Formula & Symmetry & Method & Remark & Bulk modulus [GPa] \\
\hline
MoNbTa7 & Imm2 & SevenNet-l3i5 (machine-learned potential) & - & 203 \\
MgHfAs & Fmmm & PET-OMat-S (machine-learned potential) & - & 70 \\
CuHfPd2 & I4/mmm & SevenNet-0 (machine-learned potential) & - & 162 \\
CoAg & P-3m1 & EAM (force field) & - & 143 \\
Mg3PtGa3Ge2 & P-62m & HSE & - & 81 \\
La2NaS2Se2Tl & P2/m & GGA-PBEsol & - & 40 \\
Ag3Au2CuIn8 & P1 & MACE-MPA-0 (machine-learned potential) & - & 54 \\
GeNb5 & Cmmm & SevenNet-l3i5 (machine-learned potential) & doubtful: it relaxed to a cell whose proportions differ from the given one's by over 8% & 171 \\
Co4Ni4Pd5 & I4/m & PET-OMat-S (machine-learned potential) & - & 169 \\
AgBSe2 & P-1 & rVV10 & - & 19 \\
ordered Cs0.5Rb0.5Ag3Te2 & C2/m & GGA-PBEsol & - & 12 \\
Mo2CuAl3 & P63/mmc & PET-OMat-S (machine-learned potential) & - & 156 \\
NiPt4V5 & P4/mmm & PET-OMat-S (machine-learned potential) & - & 225 \\
C2PSV4 & P-6m2 & r²SCAN & - & 222 \\
NbTa2W9 & Immm & r²SCAN & - & 288 \\
Ti3SnO & Cmcm & PET-OMat-S (machine-learned potential) & - & 125 \\
CoFe6 & R-3m & GGA-PBEsol & - & 209 \\
W2Zr & P63/mmc & EAM (force field) & - & 219 \\
Ta4CoIr3Ge4 & R3m & MACE-MPA-0 (machine-learned potential) & - & 158 \\
FeGa3Sc3Sn2 & P-62m & GGA-PBEsol & - & 86 \\
ordered Bi2Te2Se0.5S0.5 & P2/m & PET-OMAD-S+D3(BJ) (machine-learned potential) & - & 44 \\
Mo2Si10TaW2 & I4/mmm & SevenNet-0 (machine-learned potential) & - & 203 \\
Ag2InSSe2 & Cc & PET-OMat-S (machine-learned potential) & - & 48 \\
Nb3IrPt2 & P4/mmm & GGA-PBEsol & - & 264 \\